compound	symmetry	system	functional	remark	³¹P HFC A_xx (principal value of smallest magnitude) [MHz]	³¹P A-tensor principal component of second-largest magnitude [MHz]	largest-magnitude principal value of the ³¹P hyperfine tensor [MHz]
zinc-blende GaP	F-43m	Sb on Ga's site, charge -1, spin 1/2, about C3v symmetry, nucleus: P with 4 Ga at 2.34 to 2.36 Å, 5.51 Å from the atom with the most spin, mean of 3 alike	hybrid DFT (HSE06)	the isotropic part lacks core polarization	47.7	48.6	56.6
3C-SiC	F4̄3m	P-vacancy pair (P_Si–V_Si), 3C polytype, charge -1, spin 1, about Cs symmetry, nucleus: P with 4 C at 1.70 to 1.85 Å, part of the defect, 3.71 Å from the atom with the most spin	hybrid DFT (HSE06)	the isotropic part lacks core polarization	-0.03	-0.50	1.39
zinc-blende InP	F-43m	S on P's site next to a vacancy of In, charge 0, spin 1, about Cs symmetry, nucleus: P with 3 In at 2.52 to 2.53 Å, 3.99 Å from the atom with the most spin	hybrid DFT (HSE06)	the ground state is unsure; the isotropic part lacks core polarization	102	103	128